Q: What does HSE06 give for Ir substituting for Nb in InNbO4 (P2/c) (1 in 4)?
A: The computed maximum gap around the Fermi energy is 1.440 eV, the computed ε(lowest unoccupied) − ε(highest occupied) is 1.440 eV, the cell spin magnetic moment is 2 Bohr magnetons and the highest spin moment of any atom is 0.971 Bohr magnetons.

Task: estimate the r²SCAN result for a neutral Sb vacancy (site 5 of 5) in In6GaAs2Sb5 (Cm) (42-atom cell, from the pure elements) (remark: doubtful).
Answer: E$_{f}$ 2.33 eV